{"compound": "stannite Cu2HgGeTe4", "space_group": "I-42m", "system": "(100) surface, 9.2 Å film", "method": "HSEsol+SOC", "electron affinity [eV]": 4.74}
{"compound": "ordered chalcopyrite ZnSnP2", "system": "Zr_Sn, 1 in 8", "method": "HSE06", "computed widest gap near the Fermi level [eV]": 1.702, "computed gap between filled and empty levels [eV]": 1.702, "observed": "undoped ZnSnP2 (I-42d): band gap = 1.66 eV"}
{"compound": "GaAlS3", "space_group": "No. 155", "system": "V_Ga^×, 40-atom cell, from the pure elements", "method": "WC", "remark": "doubtful: it includes the strain energy of another functional's geometry", "formation energy [eV]": 4.51}
{"compound": "Lu2TiO5", "space_group": "Cmcm", "method": "HSE03", "computed smallest direct gap [eV]": 4.679}
{"compound": "Pd2Cu3", "space_group": "No. 12", "system": "V_Cu^× (site 2 of 2), 30-atom cell", "method": "r2SCAN", "density of states within about 0.4 eV of the Fermi level [states/eV per atom]": 0.394}
{"compound": "CrAu8", "space_group": "I4/mmm", "method": "PBEsol", "transverse speed of sound in a polycrystal [km/s]": 1.221, "elastic Debye temperature [K]": 161.3}
{"compound": "Co2PtNiCu4", "space_group": "No. 156", "system": "(11-20) face, 5.1 Å film", "method": "PBEsol", "computed band gap [eV]": 0.00}
{"compound": "Al2AsBi", "space_group": "I-42d", "system": "(110) surface, 10.6 Å film", "method": "r2SCAN", "surface energy [J/m2]": 0.62}
{"compound": "Sn2SiTe2SeS", "space_group": "No. 8", "method": "r2SCAN", "remark": "doubtful", "electron effective mass [m_e]": 0.48}
{"compound": "TaRu3Ge2", "space_group": "No. 123", "system": "(101) face, 11.4 Å film", "method": "r2SCAN", "density of states within about 0.2 eV of the Fermi level [states/eV per atom]": 0.470}
{"compound": "Zr3NbC4", "space_group": "Cmmm", "system": "neutral C vacancy (next to 1 Nb and 5 Zr), 32-atom cell", "method": "PBEsol", "density of states within about 0.4 eV of the Fermi level [states/eV per atom]": 0.249}
{"compound": "orthorhombic perovskite ScAlO3", "system": "Li_Al, 1 in 8", "method": "r2SCAN", "net spin moment of the cell [μB]": 1.921, "largest spin moment on one atom [μB]": 0.257}